| Crystal | Space group | Functional | Remark | E_form [eV/atom] | expt. |
|---|---|---|---|---|---|
| Nb2 Ta1 W3 | P4/mmm | HSE06 | - | -0.05 | - |
| Al1 As2 In5 P4 | P3m1 | PET-MAD-S 1.6 (machine-learned potential) | - | -0.26 | - |
| N6 Nb1 Zr5 | P-6m2 | r2SCAN | - | -1.78 | - |
| Au2Ga2S3Se | R3m | rVV10 | - | -0.19 | - |
| Be1 Se1 Te1 Zn1 | Pmc21 | r2SCAN+D3(BJ)-ATM | doubtful: it includes the strain energy of another functional's geometry | -0.63 | - |
| HfAuZn4 | P6/mmm | HSE06 | doubtful: it includes the strain energy of another functional's geometry | -0.21 | - |
| ordered ZrTe0.75Se0.25 | I4mm | rVV10 | - | -0.88 | - |
| Ag1 Ni1 Y1 | Cmcm | r2SCAN+rVV10 | - | -0.28 | - |
| AlB2-type ScB2 | P6/mmm | HSE06 | doubtful: it includes the strain energy of another functional's geometry | -0.91 | formation enthalpy -307 kJ/mol, or -1.061 eV/atom (AlB2 type, solution calorimetry) |
| Cu1 Hf1 Ni4 | F-43m | TM | - | -0.35 | - |
| HgP2 | I4122 | HSE06 | doubtful: it includes the strain energy of another functional's geometry | 0.01 | - |
| ordered Co5Si0.5Ge0.5 | Imm2 | r2SCAN | - | -0.06 | - |
| Ca4 La1 N4 Y1 | P2/m | HSE06 | - | -1.04 | - |
| Ag1 Ca1 Pd1 Zn1 | R3m | PET-MAD-S 1.6 (machine-learned potential) | - | -0.44 | - |
| Ac1 B1 Li2 S2 Se2 | Fmm2 | PBEsol | - | -1.28 | - |
| Cu3 Nb1 Ti2 | P-6m2 | PBEsol | - | 0.15 | - |
| Cd3 Mg3 S2 Se4 | P3m1 | PET-OMat-S (machine-learned potential) | - | -0.95 | - |
| Ca1 La1 N1 O1 | R3m | r2SCAN | - | -2.31 | - |
| Rb5H4Cl | Immm | HSE06 | - | -0.55 | - |
| TiNbAl | Imm2 | LDA | doubtful: it includes the strain energy of another functional's geometry | -0.21 | - |
| ordered Pd3AuMg1.5Cd0.5 | I4mm | AM05 | doubtful: it includes the strain energy of another functional's geometry | -0.48 | - |
| Au1 C1 Nb2 | P63/mmc | MS-PBEl | - | -0.48 | - |
| Au3 Mn4 Rh1 | I4/mmm | SevenNet-0 (machine-learned potential) | not the ground state | -0.03 | - |
| Ca1 Cd1 Mg1 Si2 | I-4m2 | TPSS | - | -0.25 | - |
| Ca1 F6 Sn1 | Fm-3m | PET-MAD-S 1.6 (machine-learned potential) | - | -3.32 | - |
| NaScS2 | R3m | AM05 | - | -1.84 | - |
| Bi1 C2 Lu4 Sn1 | P-6m2 | PET-OMat-S (machine-learned potential) | - | -0.64 | - |
| I1 K2 O6 Y1 | Fm-3m | BLYP | - | -1.67 | - |
| Ti4InAl | P-6m2 | HSE06 | doubtful: it includes the strain energy of another functional's geometry | -0.24 | - |
| Cd1 Hg1 Se7 Zn5 | R3m | N12 | doubtful: it includes the strain energy of another functional's geometry | -0.54 | - |
| La1 Mg2 Zn2 | I4/mmm | HSE06 | - | -0.26 | - |
| ordered Mg0.2Hg0.8Te | R3m | PBEsol | - | -0.28 | - |